First-principles data

HSE12 gives the (110) facet of ordered Zr2.5Ti0.5Zn2 (P4/mmm) (4.6 Å film) (remark: doubtful: it includes the strain energy of another functional's geometry) a surface energy γ of 1.81 J/m^2.

r2SCAN+SOC gives the (010) facet of Ta-Mo compound Ta3Mo (Immm) (4.6 Å film) (remark: doubtful: it includes the strain energy of another functional's geometry) a surface energy γ of 2.74 J/m^2.

HISS predicts that the (100) facet of potassium tin bromide KSnBr3 (Cmcm) (8.6 Å film) (remark: doubtful: it includes the strain energy of another functional's geometry) has a surface energy γ of 0.12 J/m^2.

r2SCAN+rVV10 predicts that the (110) surface of CaZn (Pm-3m) (15.3 Å film) has a surface energy γ of 0.83 J/m^2.

LDA predicts that the (11-20) surface of MgTi2C (R3m) (7.7 Å film) (remark: doubtful: it includes the strain energy of another functional's geometry) has a surface energy γ of 2.30 J/m^2.

PET-MAD-S 1.6 (machine-learned potential) predicts that the (11-20) facet of Ge3SeTe2 (P3m1) (6.1 Å film) has a surface energy γ of 0.42 J/m^2.

PET-MAD-S 1.6 (machine-learned potential) gives the (100) surface of Pd8AuIn2 (C2/m) (13.4 Å film) a surface energy γ of 1.48 J/m^2.

r2SCAN gives the (110) facet of Ni-Au-Zn compound NiAu2Zn (P4mm) (4.0 Å film) a surface energy γ of 1.20 J/m^2.